DFT results

| formula | symmetry | method | remark | mean first-shell distance ⟨R⟩ for the B site [Å] |
|---|---|---|---|---|
| InB$_2$NAsP | Pm, No. 6 | r2SCAN | doubtful: the result may have an error that comes from the set-up or the analysis | 1.944 |